First-principles data

We ran HSE on tetragonal TaIr2Cu in I4/mmm (-0.8% biaxial strain in the (001) plane) (remark: without LO-TO splitting) and found that its top optical phonon is 212 cm-1.
We ran GGA-PBEsol on rhombohedral SnCdS2 in R-3m (remark: without LO-TO splitting) and found that its top optical phonon is 239 cm-1.
We ran PET-OMAD-S+D3(BJ) (machine-learned potential) on tetragonal BAl4As4Sb in I-4m2 (+1.5% shear strain between [100] and [001]) (remark: without LO-TO splitting) and found that its top optical phonon is 560 cm-1.
We ran PET-OMAD-S (machine-learned potential) on tetragonal SrLaRu2Ge2 in P4mm (remark: without LO-TO splitting) and found that its top optical phonon is 247 cm-1.